When Pt substituting for Ta (site 1 of 2) in 6R-TaSe2 [R3m] (1 in 8) is calculated with r²SCAN+D3(BJ), the a-axis lattice constant is 3.477 Å, the lattice parameter c is 37.69 Å, the average of the 6 shortest interatomic distances from the doping site is 2.580 Å and the atomic volume change ΔΩ/Ω0 is 0.113 %. We ran r²SCAN on Hf2Cu2GeSiBi2 [P-4m2] and found that its a-axis lattice constant is 3.840 Å, its lattice parameter c is 10.53 Å, its mass per unit volume is 10.73 g/cm³, its mean nearest-neighbour distance is 2.747 Å and its average distance between Bi and its 8 nearest neighbours is 2.866 Å. When Ti4InGeC2 [P-6m2] is calculated with r²SCAN, the a-axis lattice constant is 3.110 Å, the lattice parameter c is 13.52 Å, the mass per unit volume is 5.908 g/cm³, the mean nearest-neighbour distance is 2.308 Å and the minimum nearest-neighbour distance is 2.110 Å. When Zn substituting for Si (5-fold site) in NpIr2Si2 [P4/nmm] (6.25% Zn) is calculated with PBEsol (remark: not the ground state), the a-axis lattice constant is 4.092 Å, the lattice parameter c is 9.805 Å, the average of the 5 shortest interatomic distances from the doping site is 2.493 Å and the atomic volume change ΔΩ/Ω0 is 0.434 %. We ran r²SCAN on Sc3Au2Cu [P4/mmm] and found that its a-axis lattice constant is 3.338 Å, its lattice parameter c is 10.01 Å, its mass per unit volume is 8.823 g/cm³, its mean nearest-neighbour distance is 2.876 Å and its minimum nearest-neighbour distance is 2.837 Å. When Mg6Pd2Cu [P-3m1] is calculated with r²SCAN, the a-axis lattice constant is 4.586 Å, the lattice parameter c is 8.594 Å, the mass per unit volume is 4.478 g/cm³, the mean nearest-neighbour distance is 2.677 Å and the minimum nearest-neighbour distance is 2.558 Å. When Li on the Pb site (site 1 of 3) in Pb3CdSn2Se6 [P1] (1-in-6 replacement) is calculated with r²SCAN, the a-axis lattice constant is 4.205 Å, the b-axis lattice constant is 7.415 Å, the lattice parameter c is 11.23 Å, the average of the 6 shortest interatomic distances from the doping site is 2.969 Å and the atomic volume change ΔΩ/Ω0 is -3.498 %. We ran PBEsol on Ti substituting for Al in CuAlCl4 [I-4] (1 in 5) and found that its a-axis lattice constant is 5.476 Å, its lattice parameter c is 9.981 Å, its average of the 4 shortest interatomic distances from the doping site is 2.270 Å and its atomic volume change ΔΩ/Ω0 is 1.218 %. We ran PBEsol on Heusler ErAu2In and found that its a-axis lattice constant is 6.887 Å. Measurements on it find a = 6.864 Å (Heusler type, 298 K, cubic cell doubled relative to CsCl cell). We ran PBEsol on TaMoN [P4/nmm] and found that its a-axis lattice constant is 3.065 Å and its lattice parameter c is 7.751 Å. When it is measured, a = 3.081, c = 7.8 Å (Z phase, filled θ-CuTi type). When Ge on the As site (next to 4 Al) in Ga3Al2As3Sb2 [C2] (1-in-9 replacement) is calculated with r²SCAN, the a-axis lattice constant is 5.841 Å, the b-axis lattice constant is 29.58 Å, the lattice parameter c is 4.151 Å, the average of the 4 shortest interatomic distances from the doping site is 2.453 Å and the atomic volume change ΔΩ/Ω0 is 0.152 %. We ran r²SCAN on As substituting for Sb in In3AlP3Sb [Pm] (1 in 4) and found that its a-axis lattice constant is 7.253 Å, its b-axis lattice constant is 4.182 Å, its lattice parameter c is 7.292 Å, its average of the 4 shortest interatomic distances from the doping site is 2.563 Å and its atomic volume change ΔΩ/Ω0 is -1.522 %. When Au4Ga3Sn3 [P3m1] is calculated with r²SCAN, the a-axis lattice constant is 4.368 Å and the lattice parameter c is 13.00 Å. When Sn on the Ti site in a sheet of ZrTi3Se8 (1-in-9 replacement) is calculated with r²SCAN, the a-axis lattice constant is 7.311 Å, the vertical distance between the top and bottom atoms is 3.179 Å, the average of the 6 shortest interatomic distances from the doping site is 2.703 Å and the relative change in area per atom is 1.537 %. We ran PBEsol on Se substituting for O (site 2 of 2) in fergusonite LaNbO4 [C2/c] (1 in 16) and found that its a-axis lattice constant is 7.461 Å, its b-axis lattice constant is 11.75 Å, its lattice parameter c is 5.341 Å, its mean distance between the dopant and the closest atom is 2.525 Å and its atomic volume change ΔΩ/Ω0 is 5.530 %. When Zn on the Ag site (next to 12 Ag) in RhAg7 [Fm-3m] (3.57% Zn-doped) is calculated with r²SCAN, the a-axis lattice constant is 8.102 Å, the average of the 12 shortest interatomic distances from the doping site is 2.837 Å and the atomic volume change ΔΩ/Ω0 is -0.742 %.